Calculated properties

* La2PdIrGa4 (space group Amm2): GGA-PBEsol lowest zone-center optical phonon frequency (negative if imaginary) 57.92 1/cm
* Bi3SbSSeTe4 (space group No. 8): rVV10 hole conductivity effective mass (directional harmonic mean) 0.205 m₀, frequency of the highest optical mode at Γ in the computed cell 183.5 1/cm
* Ca4Cu4Sb3As (space group No. 107): SevenNet-l3i5 (machine-learned potential) shear modulus (VRH average) 18.46 GPa, Hill-averaged Young's modulus 48.32 GPa, frequency of the highest optical mode at Γ in the computed cell 191.5 1/cm, mixing energy relative to CaCuAs and CaCuSb in the P4/nmm structure 13.53 meV/atom, Hill-averaged Poisson ratio 0.309, polycrystalline P-wave velocity 3.568 km s⁻¹
* ordered In0.8Al0.2Sb (space group No. 160): BEEF-vdW formation energy from the elements -0.1 eV per atom